Computed values

rhombohedral LiRhO2(0001) on orthorhombic zinc germanium nitride (120); r2SCAN+rVV10 with HSE06 band edges; valence offset (film less substrate) -0.355 eV; conduction offset (film less substrate) -0.237 eV
cubic sodium bromide (110) on a X1-La2SiO5(010) substrate; r2SCAN+rVV10; work of separation 0.640 J/m²; shortest distance across 2.24 Å; interface dipole 0.545 eV
V2B3 (Cmcm); r²SCAN; energy of formation -0.85 eV/atom; vs measured: formation enthalpy -82.5 kcal/mol, or -0.716 eV/atom (298 K)
BiLuO3/lanthanum yttrium oxide interface (substrate: LaYO3(001)); a dielectric-dependent hybrid+SOC; hole barrier from the first layer into the second 0.817 eV; calculated first layer's gap 3.57 eV; calculated second layer's gap 6.86 eV